Simulation summary

V$_4$MnK$_2$O$_{12}$ (P2$_1$/c); r²SCAN+U (remark: the magnetic order is undecided); maximum magnetic moment on an individual atom: 4.12 Bohr magnetons; J$_s$: 0.19 T; FM stabilisation energy against the most favourable competing order: 0.0 meV per magnetic atom
Gd$_4$CN$_2$Se (P2$_1$/m); r²SCAN (remark: the magnetic order is undecided); maximum magnetic moment on an individual atom: 6.96 Bohr magnetons; J$_s$: 0.00 T; absolute spin polarisation at the Fermi level: 0.0 %; FM stabilisation energy against the most favourable competing order: -1.7 meV per magnetic atom
Cr$_2$ScAsO$_8$ (Imm2); r²SCAN; maximum magnetic moment on an individual atom: 1.83 Bohr magnetons; J$_s$: 0.39 T; absolute spin polarisation at the Fermi level: 100 %; FM stabilisation energy against the most favourable competing order: 15 meV per magnetic atom
inverse spinel nickel manganite (Imma); PBE+U; maximum magnetic moment on an individual atom: 3.94 Bohr magnetons; J$_s$: 0.90 T; FM stabilisation energy against the most favourable competing order: -38 meV per magnetic atom; vs lab value: NiMn2O4 (phase not stated): saturation moment per atom = 0.05 μB (4.2 K, cation distribution parameter y = 0.74)
Mn$_7$O$_8$ (C2/m); r²SCAN+U (remark: the magnetic order is undecided); maximum magnetic moment on an individual atom: 4.13 Bohr magnetons; J$_s$: 0.41 T; absolute spin polarisation at the Fermi level: 29 %; FM stabilisation energy against the most favourable competing order: -46.9 meV per magnetic atom
Ni2Pd4CuZn (P4/mmm); r²SCAN; maximum magnetic moment on an individual atom: 1.10 Bohr magnetons; J$_s$: 0.00 T; absolute spin polarisation at the Fermi level: 0.0 %; FM stabilisation energy against the most favourable competing order: -15 meV per magnetic atom
Co$_2$MnB$_3$ (P2$_1$2$_1$2$_1$); r²SCAN; maximum magnetic moment on an individual atom: 2.09 Bohr magnetons; J$_s$: 0.67 T; absolute spin polarisation at the Fermi level: 27 %; FM stabilisation energy against the most favourable competing order: 11.5 meV per magnetic atom
MoFe$_2$LiO$_6$ (R3); r²SCAN; maximum magnetic moment on an individual atom: 3.67 Bohr magnetons; J$_s$: 0.00 T; FM stabilisation energy against the most favourable competing order: -3 meV per magnetic atom
Ru$_2$RbO$_5$F (I4$_1$md); HSE; maximum magnetic moment on an individual atom: 1.34 Bohr magnetons; J$_s$: 0.00 T
NiCo$_3$Mn$_2$Ge$_2$ (I-42d); GGA-PBE; maximum magnetic moment on an individual atom: 3.16 Bohr magnetons; J$_s$: 1.27 T; absolute spin polarisation at the Fermi level: 10 %; FM stabilisation energy against the most favourable competing order: 102 meV per magnetic atom
AlMoO$_9$P$_2$ (I4cm); r²SCAN+U; maximum magnetic moment on an individual atom: 0.43 Bohr magnetons; J$_s$: 0.00 T; FM stabilisation energy against the most favourable competing order: -1 meV per magnetic atom
Mn$_3$KO$_6$ (Ama2); r²SCAN; maximum magnetic moment on an individual atom: 3.17 Bohr magnetons; J$_s$: 0.00 T; FM stabilisation energy against the most favourable competing order: -44 meV per magnetic atom
Fe$_8$GeSi$_3$O$_{16}$ (P-4m2); r²SCAN+U; maximum magnetic moment on an individual atom: 3.49 Bohr magnetons; J$_s$: 0.00 T; FM stabilisation energy against the most favourable competing order: -3.3 meV per magnetic atom
Mo$_6$K$_3$O$_{16}$ (Pmma); r²SCAN (remark: the magnetic order is undecided); maximum magnetic moment on an individual atom: 0.40 Bohr magnetons; J$_s$: 0.00 T; absolute spin polarisation at the Fermi level: 0.0 %
rock salt europium(II) oxide; r²SCAN+rVV10; maximum magnetic moment on an individual atom: 6.63 Bohr magnetons; J$_s$: 2.57 T; absolute spin polarisation at the Fermi level: 83 %; FM stabilisation energy against the most favourable competing order: 21 meV per magnetic atom; vs lab value: ordered moment = 6.9 μB (rock salt, for Eu), saturation magnetisation = 2.4 T (NaCl type, approximate)
OsNCl4 (Cmc21); r²SCAN; maximum magnetic moment on an individual atom: 0.29 Bohr magnetons; J$_s$: 0.00 T; FM stabilisation energy against the most favourable competing order: -4 meV per magnetic atom